Simulation summary

Formula; Symmetry; Theory; Result
Li2CrTc3O8; R3m, rhombohedral; r²SCAN+U; "effective density of states at the valence band edge at 300 K 1.5e+19 cm^-3; energy offset ΔE to the next same-spin valence band 2.15 eV; separation of the valence-band edges of the two spin channels 0.62 eV"
MgMn4O8; R-3m; r²SCAN+U; "effective density of states at the valence band edge at 300 K 2.5e+20 cm^-3; energy offset ΔE to the next same-spin valence band 0.42 eV; separation of the valence-band edges of the two spin channels 1.58 eV"
Rb2NpPuSe4; P2/m, monoclinic; r²SCAN+rVV10; "effective density of states at the valence band edge at 300 K 3.1e+19 cm^-3; energy offset ΔE to the next same-spin valence band 0.30 eV; separation of the valence-band edges of the two spin channels 1.74 eV"
RbYbO2; R-3m, rhombohedral; r²SCAN; "effective density of states at the valence band edge at 300 K 1.7e+20 cm^-3; energy offset ΔE to the next same-spin valence band 0.00 eV; separation of the valence-band edges of the two spin channels 0.48 eV"
C8H20N2NiO6; P21/c, monoclinic; r²SCAN+rVV10; "effective density of states at the valence band edge at 300 K 3.4e+20 cm^-3; energy offset ΔE to the next same-spin valence band 0.00 eV; separation of the valence-band edges of the two spin channels 0.62 eV"
Mn5Ti3O16; Cm, monoclinic; r²SCAN+U; "effective density of states at the valence band edge at 300 K 5.2e+20 cm^-3; energy offset ΔE to the next same-spin valence band 0.02 eV; separation of the valence-band edges of the two spin channels 0.06 eV"
Eu2I3Br; P3m1, trigonal; r²SCAN+rVV10; "effective density of states at the valence band edge at 300 K 7e+20 cm^-3; energy offset ΔE to the next same-spin valence band 0.00 eV; separation of the valence-band edges of the two spin channels 2.75 eV"
Mn3SBr7; P3; r²SCAN+U+rVV10; "effective density of states at the valence band edge at 300 K 3.3e+19 cm^-3; energy offset ΔE to the next same-spin valence band 0.01 eV; separation of the valence-band edges of the two spin channels 0.50 eV"
Cr(NH3)4(OH)Cl2·2H2O; P-1, triclinic; r²SCAN+U+rVV10; "effective density of states at the valence band edge at 300 K 9e+20 cm^-3; energy offset ΔE to the next same-spin valence band 0.00 eV; separation of the valence-band edges of the two spin channels 0.72 eV"
MnPdRuO6; C2/c, monoclinic; r²SCAN+U; "effective density of states at the valence band edge at 300 K 7.5e+19 cm^-3; energy offset ΔE to the next same-spin valence band 0.01 eV; separation of the valence-band edges of the two spin channels 0.08 eV"
LaAmZr2O7; Imma, orthorhombic; r²SCAN; "effective density of states at the valence band edge at 300 K 4.2e+20 cm^-3; energy offset ΔE to the next same-spin valence band 0.10 eV; separation of the valence-band edges of the two spin channels 2.09 eV"
ErPaMoO6; P42nm, tetragonal; r²SCAN; "effective density of states at the valence band edge at 300 K 6.5e+20 cm^-3; energy offset ΔE to the next same-spin valence band 0.00 eV; separation of the valence-band edges of the two spin channels 2.26 eV"
LaNiTeO6; C2; r²SCAN+U; "effective density of states at the valence band edge at 300 K 2.1e+20 cm^-3; energy offset ΔE to the next same-spin valence band 0.79 eV; separation of the valence-band edges of the two spin channels 0.66 eV"
CoFeAlO4; P4122, tetragonal; r²SCAN+U; "effective density of states at the valence band edge at 300 K 1.3e+20 cm^-3; energy offset ΔE to the next same-spin valence band 0.00 eV; separation of the valence-band edges of the two spin channels 0.65 eV"
Am(HF)(BF4)2F; P21/m; r²SCAN; "effective density of states at the valence band edge at 300 K 8e+20 cm^-3; energy offset ΔE to the next same-spin valence band 0.00 eV"
Na3Sc2RuO6; C2/m, monoclinic; r²SCAN; "effective density of states at the valence band edge at 300 K 1.8e+20 cm^-3; energy offset ΔE to the next same-spin valence band 0.06 eV; separation of the valence-band edges of the two spin channels 0.35 eV"